Computed values

[r2SCAN] Zr2BrCl (R3m), temperature: 900, doping: 20: conductivity mass with 10²⁰ electrons per cm³ at 900 K = 1.53 mₑ, complexity factor with 10²⁰ electrons per cm³ at 900 K = 3.4, peak power factor with electrons at 900 K for 10 fs along the best axis = 49.1 μW/(cm K²), conductivity mass with 10²⁰ holes per cm³ at 900 K = 0.92 mₑ, complexity factor with 10²⁰ holes per cm³ at 900 K = 0.6